Simulation summary

RPBE ΔSCF on r2SCAN+rVV10 geometries predicts that a Cl atom (bonded to 3 W of the surface; one of 3 alike) of reacted NbCl5 (split into Cl2Nb (on W) and 3 × Cl (on W)) on bare W(110) (coverage 0.88 per nm²) (remark: not checked against measurements; other products may be lower) has a core-level Cl 2p3/2 binding-energy shift (relative to Cl bonded to Nb in gaseous NbCl5, a mean over 5 such atoms, after adding the adsorbate-free surface's work function) of -1.54 eV. r2SCAN+rVV10 predicts that the reaction Hf-O + HCl → Hf-Cl + H-O of one molecule with one Hf-O bond in Hf₂Si₂O₅N₂ (amorphous) (at one 2.02 Å bond picked for a low transition state, with the attacked Hf bonded to 3 O and 2 N, and the leaving O to 1 Si and 1 Hf at an angle of 104° to the bond) (remark: a learned potential made the glass; the attacked bond doesn't fully break) has a calculated gap of the cell at Γ (at the transition state) of 3.24 eV and a calculated gap of the cell at Γ (in the product) of 3.25 eV. r2SCAN ΔSCF on r2SCAN+rVV10 geometries gives a Co atom (in CoHS; bonded to S, and to 2 O of the surface) of the adsorbed product of the step O-Co(C5H5)* + H2S → O-Co(SH)* + CpH (earlier: CoCp2 binds at O-H and loses Cp as CpH) on α-cristobalite SiO2(101) with 4.9 single silanols per nm² (coverage 0.61 per nm²) (remark: not checked against measurements; the product may have lower forms; less sure, as electrons probably drifted into a level that the hole pulls down; about the mean of a spin-split line; functionals disagree widely; less sure for a transition metal in a compound) a core-level Co 2p3/2 binding-energy shift (relative to Co bonded to 7 C in gaseous CoCp(CO)2) of 0.63 eV and a final-state (screening) part of the Co 2p3/2 shift (relative to Co bonded to 7 C in gaseous CoCp(CO)2) of 0.24 eV. TASK on r2SCAN geometries predicts that MgZnO2 (Pmc21) with Ge on 6.25% of the Zn sites (1.3×10²¹ cm⁻³) (ordered alloy, periodic array of neutral dopants, at the undoped r2SCAN lattice, site symmetry m, no spin-orbit coupling) (remark: not checked against measurements; another form is close in energy, and other methods may prefer it; the conduction band edge is ill-defined) has a shift on doping of the lowest level into which the conduction band edge splits of -2.190 eV, a spectral weight of the lowest level into which the conduction band edge splits of 18 %, a shift on doping of the second-lowest level into which the conduction band edge splits of 0.360 eV and a spectral weight of the second-lowest level into which the conduction band edge splits of 77 %. r2SCAN on HSE06 geometries predicts that the (Ca_Al–Zn_Al) defect complex in aluminium nitride (charge 0, spin 1, about C1 symmetry, nucleus: N with 3 Al at 1.90 to 1.94 Å and 1 Ca at 2.23 Å, with the most spin) has a quadrupole coupling eQVzz/h of ¹⁴N of 4.53 MHz and a net spin on the atom (in its Voronoi cell) of 0.678 electrons. LC-ωPBE-D3(BJ)/SMD//B3LYP-D4 with no outer waters and a literature proton hydration energy gives the aqueous half-reaction [Ni(NH3)3(H2O)3]³⁺ + e⁻ ⇌ [Ni(NH3)3(H2O)3]²⁺ (remark: the same calculation in ωB97M-V/SMD missed its lab check; the method's mean absolute error on like measurements is 0.44 V) a standard reduction potential vs SHE of 2.25 V. PBEsol ΔSCF on HSE06 geometries predicts that a Si atom (bonded to 1 H at 1.44 Å and 3 O at 1.60 to 1.64 Å; bonded to the added H; 3.0 Å into the amorphous SiO2 from the interface) at interstitial H (charge -1; 2.5 Å into the amorphous SiO2 from the interface) in a stack of all-amorphous ZrO₂-on-SiO₂ stack (remark: atoms' shifts narrowly missed their lab check; one small model of the interface; the frozen core made Si's shifts 12% too large in test molecules) has a final-state (screening) part of the Si 2p shift (relative to the mean line inside the amorphous SiO2 without the defect) of -0.17 eV. ωB97X-D3(BJ) predicts that the gas-phase conversion of Hf(NH₂)₃I to Hf(NH₂)₄ via protonolysis by NH₃ with release of HI has a Hf-I distance (reacting bond in the first reactant) of 2.72 Å, a Hf-I Mayer bond order (reacting bond in the first reactant) of 1.00, a Hirshfeld charge on the Hf in the first reactant of 0.70 e, a H-N distance (reacting bond in the second reactant) of 1.01 Å and a H-N Mayer bond order (reacting bond in the second reactant) of 1.00. PBEsol ΔSCF on r2SCAN geometries predicts that the (Zn_Ga–Fᵢ) defect complex in gallium mononitride (charge 0, atom: F with 1 N at 1.53 Å and 1 Zn at 1.94 Å, part of the defect) (remark: such values missed their lab check, which had only other elements) has a core-level F 1s binding-energy shift (relative to F on N's site at charge +2) of -0.83 eV. r2SCAN predicts that a Ge dangling bond (backed by two Si and one Ge) with added NH2 near the interface of SiO2 on relaxed Si0.25Ge0.75(001) (1.4 Å into the Si0.25Ge0.75 from interface 1) (remark: one site in one model; the passivant also bonds to other atoms; its depth differs with its charge; this method missed its lab check) has a N-H bond length (charge state 0) of 1.018 Å, a harmonic N-H stretch wavenumber (charge state 0) of 3420 cm-1, an anharmonic N-H stretch wavenumber (charge state 0) of 3230 cm-1, a harmonic N-D stretch wavenumber (charge state 0) of 2499 cm-1 and an anharmonic N-D stretch wavenumber (charge state 0) of 2398 cm-1. r2SCAN gives an O atom (bonded to 2 In and 2 Zn; 3.72 Å from the defect) at interstitial H (charge -1; as H on metal; nearest metals In at 1.8 Å, Ga at 1.9 Å, Zn at 2.5 Å, Zn at 3.2 Å and In at 3.3 Å) in amorphous In-Ga-Zn oxide (In:Ga:Zn = 2:1:3) (remark: such values missed their lab check; a learned potential made the glass; usually not the lowest form at this charge; includes a lasting rearrangement of the glass) a quadrupole coupling C_Q of ¹⁷O of -2.69 MHz and a field-gradient asymmetry η of 0.10. r2SCAN predicts that Ag migration by the interstitial mechanism in cubic Sc2O3 [Ia-3] (path: the lowest for long-range travel, charge +1) (remark: a rival form or path lies close; not checked against measurements) has a migration volume (positive if pressure raises the barrier) of 3.8 Å³, a slope of the migration barrier with tensile biaxial strain in the (001) plane (minimum over orientations) of -62 meV/%, a slope of the migration barrier with tensile biaxial strain in the (001) plane (maximum over orientations) of -23 meV/%, a slope of the migration barrier with tensile strain under uniaxial stress along [110] (minimum over orientations) of -70 meV/% and a slope of the migration barrier with tensile strain under uniaxial stress along [110] (maximum over orientations) of 53 meV/%. RPBE on rescaled r2SCAN geometries predicts that P trapped at a vacancy in platinum [Fm3̄m] (P next to 8 Pt) (remark: not checked against measurements; run without spin, though r2SCAN would give the crystal moments) has a binding energy of interstitial P to the vacancy (positive if they attract, without zero-point energy) of 1.00 eV and a binding energy of interstitial P to the vacancy (positive if they attract, with zero-point energy from r2SCAN) of 1.04 eV. HSE06 predicts that the (N_O–Ta_Hf) defect complex in baddeleyite-type hafnium(IV) oxide (charge +1, spin 1/2, on the O site with 3 Hf at a mean 2.08 Å, about C1 symmetry, nucleus: O with 1 Ta at 1.94 Å and 2 Hf at 2.14 to 2.22 Å, 2.66 Å from the atom with the most spin) (remark: this charge is never the stable one) has an isotropic ¹⁷O hyperfine coupling a of -14.9 MHz, an axial ¹⁷O hyperfine coupling b (A∥ = a + 2b) of -10.1 MHz, a quadrupole coupling eQVzz/h of ¹⁷O of -1.51 MHz, a field-gradient asymmetry η of 0.59, a net spin on the atom (in its Voronoi cell) of 0.059 electrons and a net s spin on the atom (in its PAW sphere) of 0.002 electrons. r2SCAN+rVV10 predicts that the reaction Si-Si + CH3OH → Si-OCH3 + H-Si of one molecule with one Si-Si bond in a-Si:H supercell of composition H₁₂Si₁₀₈ (hydrogen atomic fraction 10%) (at one 2.38 Å bond picked as typical, with the attacked Si bonded to 4 Si, and the leaving Si to 4 Si at angles of 96°, 110° and 131° to the bond, at the transition state) (remark: a learned potential made the glass; other bonds change too; the highest of 2 saddles) has an imaginary wavenumber with the rest of the glass held still of 1128 cm-1, a distance from the attacked Si to the leaving Si of 2.62 Å, a distance from the attacked Si to the molecule's O of 3.07 Å, a distance from the molecule's O to the transferred H of 1.52 Å and a distance from the leaving Si to the transferred H of 1.83 Å. ωB97M-V/SMD//B3LYP-D4 with no outer waters predicts that [Co(NO₃)₂(H₂O)₄]⁺ dissolved in water (octahedral, singlet, ligand bound by 2 O; ligand, in any protonation state: nitrate) has a HOMO energy of -11.260 eV, a LUMO energy (may be a diffuse state) of -1.318 eV, a continuum solvation energy of -416.5 kJ/mol and a dipole moment (about the center of mass) of 18.98 D. HSE06 gives the (Ga_Al–N_O) defect complex in theta-aluminum(III) oxide [C2/m] (in its lowest form at each charge) (remark: the supercell may bias an open shell's anisotropy; not checked against measurements) a lowest principal value of the elastic dipole (positive if it expands the crystal) (charge 0) of 3.7 eV, a middle principal value of the elastic dipole (positive if it expands the crystal) (charge 0) of 6.9 eV and a highest principal value of the elastic dipole (positive if it expands the crystal) (charge 0) of 7.1 eV. r2SCAN+rVV10 gives the ligand transfer F* + Al(CH3)3 → CH3* + AlF(CH3)2, which hands CH3 to a top Zr atom (originally bonded to 6 F) on (1̄11)-oriented β-ZrF₄ surface (1.80 nm² cell) (remark: not checked against measurements) an energy of the most strongly bound state found (relative to the separated reactants) of -1.67 eV and a reaction energy (from the most strongly bound state found to the separated products) of 2.01 eV. RPBE on r2SCAN geometries gives Pt migration by the vacancy mechanism in RhSi [Pnma] (on Si's site, paired with a vacancy of Si, axes b < a < c) (remark: the same calculation in r2SCAN missed its lab check; an upper bound) an activation energy of diffusion at a fixed vacancy concentration of 0.16 eV. RPBE//r2SCAN+rVV10 predicts that the removal of one surface atom as AuF(g) on F-covered Au(111) at a coverage of 27.5 F atoms/nm², starting from the clean surface (0.87 nm² cell) (remark: not checked against measurements; a rebuilt layer, which a real surface needn't reach; an upper bound) has a removal energy (at the easiest site found, with any ligands taken from the surface) of 1.97 eV. r2SCAN+rVV10 gives interstitial O near the interface of amorphous SiO2 on monolayer MoS2 (0.2 Å into the monolayer MoS2 from interface 1, bonded to 1 S at charge 0, bonded to 1 S at charge -2, Fermi level at the VBM of monolayer MoS2, against O2 molecules) (remark: one site in one model; a charge may be bound only by the small cell; not checked against measurements) a formation energy (charge -1) of 1.15 eV. r2SCAN ΔSCF on r2SCAN+rVV10 geometries predicts that a C atom (in C3H7O; bonded to H, O and 2 C) of reacted AlMe2(OiPr) (split into Al (on N), 2 × CH3 (on Si) and C3H7O (on Si)) on bare β-Si₃N₄ (0001) surface (coverage 0.67 per nm²) (remark: not checked against measurements; the surface is metastable, as it has a lower form; other products may be lower) has a core-level C 1s binding-energy shift (relative to C bonded to H, O and 2 C in gaseous AlMe2(OiPr)) of 0.32 eV, an initial-state part of the C 1s shift (relative to C bonded to H, O and 2 C in gaseous AlMe2(OiPr)) of 1.29 eV and a final-state (screening) part of the C 1s shift (relative to C bonded to H, O and 2 C in gaseous AlMe2(OiPr)) of -0.97 eV. harmonic transition-state theory on r2SCAN+rVV10//rev-vdW-DF2 predicts that the SiH₂Cl–H bond-breaking step SiH₃Cl* → SiH₂Cl* + H* on Si-terminated t-MoSi₂(112) with 4.0 PF₃ nm⁻² preadsorbed (1.24 nm² cell) (remark: the same calculation in rev-vdW-DF2 missed its lab check on clean surfaces' barriers; the layer has a lower arrangement that the search missed; the search may have missed a lower arrangement of the layer) has a log10 of the reaction probability per collision from the gas (300 °C, if the layer doesn't block it) of -3.7. LAK on r2SCAN geometries gives an O atom (bonded to 2 Ga and 1 Zn; 3.99 Å from the defect) at interstitial H (charge -1; as a hydroxyl; nearest metals Ga at 2.4 Å, Zn at 2.6 Å, Zn at 2.7 Å, Zn at 3.1 Å and Ga at 3.2 Å) in a-Ga-Zn-O (cation ratio Ga:Zn = 2:1) (remark: such values missed their lab check; a learned potential made the glass; metals trap two of the electrons) a quadrupole coupling C_Q of ¹⁷O of 4.27 MHz. optB88-vdW//rev-vdW-DF2 predicts that the reaction CH2C(O)CHCC* → CHC(O)CHCC* + H* on Al/Ru-terminated RuAl(110) (remark: the same calculation in rev-vdW-DF2 missed its lab check) has an activation barrier from the adsorbed reactant of 0.87 eV. HSE06 + one-dimensional multiphonon theory gives Hf on Ga's site next to a vacancy of O in β-Ga2O3 [C2/m] (on the Ga site with 6 O neighbours at a mean 2.00 Å and the O site with 4 Ga neighbours at a mean 2.01 Å, net spin 1 μB at charge +2 and 0 μB at charge +1, in a metastable form at charge +2 and +1) (remark: one charge is never the lowest (negative U); the pair isn't bound at some charges; the host also self-traps holes; the repulsion is overstated; such values missed their lab check badly, and real capture can be far faster) a direct multiphonon capture cross-section at 300 K (hole capture at charge +1) of 1e-23 cm², a direct multiphonon capture cross-section at 450 K (hole capture at charge +1) of 1.8e-22 cm², a direct multiphonon capture coefficient at 300 K (hole capture at charge +1) of 6e-17 cm³/s and an activation energy of the capture cross-section near 300 K (hole capture at charge +1) of 0.19 eV. r2SCAN+rVV10 on rescaled rev-vdW-DF2 geometries predicts that Sn in place of one Si atom in the top plane of the Si/Ti-terminated Ti5Si3(0001) surface (remark: the same calculation in rev-vdW-DF2 missed its lab check on pure metals; the slab may have a lower magnetic state) has a substitution energy (Sn taken from solid α-Sn, Si returned to solid Si) of 0.30 eV and a segregation energy (from the like site 5.1 Å deep, negative if this site is favored) of -1.20 eV. LAK on r2SCAN geometries gives an O atom (bonded to 4 In; 2.61 Å from the defect) at an O vacancy with one H 3.3 Å away (charge -1; as H on metal; the missing O was bonded to 3 In; the metals nearest to the vacant site are In at 1.4 Å, In at 1.9 Å, In at 2.3 Å, In at 3.1 Å and In at 3.8 Å) in a-In₂O₃ (remark: such values missed their lab check; a learned potential made the glass; metals trap two of the electrons, and in HSE06 such forms are almost never as stable as charge +1; the sign means little, as η is near 1) a quadrupole coupling C_Q of ¹⁷O of 1.99 MHz. RPBE//rev-vdW-DF2 predicts that the reaction Ru(dmpd)2* → Ru(dmpd)* + dmpd* on Ru(10-15) precovered with 5.9 O per nm² (1.69 nm² cell, dmpd: 2,4-dimethylpentadienyl) (remark: the layer rearranges into a higher form than its reference, and a lower one may exist; the search may have missed a lower arrangement of the layer; only an estimate, as no saddle converged; DFT didn't follow the whole path; the top lies below the separated reactants or products) has an energy of the transition state relative to the gas-phase reactant of 1.13 eV. r2SCAN+rVV10 predicts that the reaction Nb-O + HF → Nb-F + H-O of one molecule with one Nb-O bond in Nb₂O₅ (amorphous) (lowest found in a search over such bonds) (remark: this method missed its lab check on reaction energies; a learned potential made the glass; the search is unsure in glasses with a metal; the attacked bond doesn't fully break) has a reaction energy (from the free gas and the empty glass, negative if favourable) of -1.71 eV. r2SCAN+rVV10 gives the band of the Si-H stretch of SiH bonded to three Si (3 modes per cell) beside the reacting site before the step SiHCl3(g) → SiCl3* + H* (at two bonded surface atoms (bare Si and bare Si)) on (110)-oriented silicon with hydrogen surface termination outside the reaction site (1.3 nm² cell) a mean length of the stretching bonds of 1.496 Å and a Cartesian force constant between the bond's two atoms (along the bond) of 15.7 eV/Å². r2SCAN on HSE06 geometries gives F on O's site next to Ti on Hf's site in HfSiO4 [I41/amd] (charge -1, spin 1, about Cs symmetry) a net spin on all the F atoms of 0.04 electrons, a net spin on all the Hf atoms of 0.06 electrons, a net spin on all the O atoms of 0.20 electrons, a net spin on all the Si atoms of 0.02 electrons and a net spin on all the Ti atoms of 1.69 electrons.